First-principles data

(001)-oriented Al₂LiSbTe₂ surface (I4̄m2); r²SCAN+rVV10; IE (semilocal DFT): 3.96 eV; semilocal EA: 2.25 eV
LiTiPd2 (Fm-3m), (111) surface; r²SCAN; surface formation energy: 1.41 J m⁻²
Zr₃₀In₄BCBi₁₈ (P31m); r²SCAN; total magnetic moment per atom: 0.00 μB per atom
intermetallic Ce₄Sn₃ (I4̄3d); r²SCAN+rVV10 (remark: the magnetic order is undecided); maximum local magnetic moment: 1.07 μ_B; saturation magnetization: 0.00 T; magnitude of the spin polarization at the Fermi level: 0.00 %; energy change from FM to the most stable non-FM ordering: -7 meV per magnetic atom
LiBTeO₅ (P1̄); r²SCAN; formation energy from the elements: -1.77 eV/atom
intermetallic PdPt₃Sn₄ (P3̄m1); r²SCAN; formation energy from the elements: -0.58 eV/atom
Ta2B (P-3m1), (01-12) surface; r²SCAN; surface formation energy: 2.76 J m⁻²
copper tantalum tungsten oxide (CuTaW₃O₁₂) (P1̄); HSE06; formation energy from the elements: -2.11 eV/atom